formula; symmetry; functional; magnetic moment [Bohr magnetons per atom]
MnNbO4; I-4m2, #119; r²SCAN+U; 0.67